First-principles data

Te_O in monoclinic HfO2 [No. 14] (on the O site with 4 Hf neighbours at a mean 2.20 Å, net spin 1 μB at charge +5 and 0 μB at charge +4, in a metastable form at charge +5) was studied in r²SCAN (remark: it has rearranged away from the named sites; one charge is never the lowest (negative U); an unsure charge correction), where its ΔQ (+5/+4) equals 3.23 amu^½ Å and its largest atom displacement on changing charge state, +5/+4 equals 0.18 angstrom.

Within HSE06, a H_i-O_i pair in beta-Si3N4 [No. 176] (net spin 1 μB at charge 0 and 0 μB at charge -1, in a metastable form at charge 0) (remark: one charge is never the lowest (negative U)) is found to have a ΔQ (0/-1) of 2.79 amu^½ Å and a largest atom displacement on changing charge state, 0/-1 of 0.40 angstrom.